{"compound": "MoGdGe", "space_group": "P4/nmm, tetragonal", "method": "r2SCAN", "energy of formation [eV per atom]": -0.52}
{"compound": "CaFeO3", "space_group": "Pnma", "method": "r²SCAN+rVV10", "energy of formation [eV per atom]": -2.34}
{"compound": "TaCoBa2O6", "space_group": "I4/mmm, tetragonal", "method": "r²SCAN+U", "energy of formation [eV per atom]": -2.83}
{"compound": "Y2NH3", "space_group": "I-42d", "method": "r2SCAN", "theoretical least direct gap [eV]": 2.35}
{"compound": "Ni5Ba5O14", "space_group": "P-3m1, trigonal", "method": "r²SCAN+U", "volume [Å³ per atom]": 13.7}
{"compound": "ZrVO7As", "space_group": "R3, rhombohedral", "method": "r2SCAN", "theoretical least direct gap [eV]": 3.84}
{"compound": "Nb4Ru3", "space_group": "R-3", "method": "PBE", "density [g/cm³]": 9.89, "cohesive energy [eV/atom]": 7.10, "states at Fermi level [per eV per atom]": 1.18}
{"compound": "BiLaRa2O6", "space_group": "R-3, rhombohedral", "method": "HSE06", "theoretical band gap [eV]": 3.61}
{"compound": "Mn2(PO4)(OH)·5H2O", "space_group": "P1, triclinic", "method": "r²SCAN+U+rVV10", "largest atomic moment [μB]": 4.16, "magnetisation [T]": 0.00, "lead of parallel spins over the best other order [meV per magnetic atom]": -21}
{"compound": "AgNiF4", "space_group": "P21/c", "method": "r²SCAN+rVV10", "remark": "the magnetic order is undecided", "net moment [μB per atom]": 0.17}
{"compound": "AgYSe2", "space_group": "P-3m1, trigonal", "method": "HSEsol", "energy of formation [eV per atom]": -1.41}
{"compound": "HfThSe4", "space_group": "P2/m, monoclinic", "method": "r²SCAN+rVV10", "volume [Å³ per atom]": 29.1}